Computed values

Formula & Space group & Case & Functional & Remark & Formation energy [eV] \\
\hline
monoclinic Al$_2$In$_2$P$_3$As & Cm, monoclinic & neutral Al monovacancy ($\mathrm{V_{Al}}$) (next to 1 As and 3 P), 32-atom host supercell, chemical potentials taken from the elemental phases & HSE06 & doubtful: it includes the strain energy of another functional's geometry & 4.0 \\
tetragonal Sn$_2$GeSi & I-42d, tetragonal & neutral Ge monovacancy ($\mathrm{V_{Ge}}$), 32-atom host supercell, chemical potentials taken from the elemental phases & MS1 & doubtful: it includes the strain energy of another functional's geometry & 2.0 \\
Hf2TiNbSi8 & Pm & neutral Si vacancy (site 4 of 8), 24-atom cell, from the pure elements & OFR2 & doubtful: it includes the strain energy of another functional's geometry & 1.1 \\
monoclinic ZnY$_6$Te$_3$S$_2$ & C2/m, monoclinic & neutral Te on the Y site ($\mathrm{Te_{Y}}$) (site 2 of 2), 36-atom host supercell, chemical potentials taken from the elemental phases & r²SCAN+rVV10+SOC & doubtful: it includes the strain energy of another functional's geometry & 1.7 \\